## Mg₃Nb₂O₈ in Cmce, Nb_Mg center, 4a site at x = 0, y = 0, z = 0, growth conditions giving the lowest defect formation energy
r²SCAN with HSE06 band edges results
formation energy with Fermi level in mid gap: 0.51 eV

## TiAl/InGaAs₂(110) metal-semiconductor junction
r²SCAN with HSE06 band edges results
remark: this method failed a lab check: a barrier's change between two contacts on one III–V crystal; this method failed a lab check: a barrier's change between two nitrides or other such compounds on Si or Ge
electron barrier: -0.10 eV

## Ga₂S₂Te in I4₁md, CB electrons
HSE06 + spin-orbit coupling results
highest power factor over relaxation time (300 K): 14 ×10¹⁰ W/(m K² s)
highest power factor over relaxation time (600 K): 38 ×10¹⁰ W/(m K² s)
highest power factor over relaxation time (900 K): 55 ×10¹⁰ W/(m K² s)

## CaCo₂In₅ in Immm
r²SCAN results
net moment: 0.00 μB per atom

## monoclinic O₂Zr in P2₁/c, Taᵢ center, growth conditions giving the lowest defect formation energy
r²SCAN with HSE06 band edges results
remark: further charges may be stable
formation energy with Fermi level at valence band top (charge +1): 1.16 eV

## Mg₂PtSc in Cmcm
r²SCAN results
field gradient Vzz (Pt): -6.71 ×10²¹ V/m²
field gradient's asymmetry (Pt): 0.06

## MnO₅Zn₄ in Cm
r²SCAN results
fastest magnon speed: 15 km/s

## V4SiSb2 in I4/mcm
r²SCAN results
remark: The state that began with all its spins parallel has lost its moments, and lies 89 meV per spin above this order in r2SCAN, which is far less than parallel spins do in the model. So its spins don't follow the model, and none of these values can be relied on
slowest magnon speed: 49 km/s

## O₃Rb₃Ru in Cmcm
r²SCAN + spin-orbit coupling results
orbital moments (spins along c, Ru): 0.055 μB
orbital moments (spins along b, Ru): 0.055 μB

## zinc-blende GaAs in F-43m, Pd on Ga's site
r²SCAN with HSE06 band edges results
transition level above valence band (-1/-2): 1.07 eV
transition level below conduction band (-1/-2): 0.28 eV

## Cr₂MnSe₆ in C2/m
r²SCAN + spin-orbit coupling results
magnetic anisotropy constant: 0.076 MJ/m³
magnetic anisotropy energy: 0.029 meV per magnetic atom

## Ca₃Ir₈La in P3m1
r²SCAN results
field gradient Vzz (La): 0.97 ×10²¹ V/m²
quadrupole coupling size (La): 4.85 MHz
highest NQR line (La): 1.04 MHz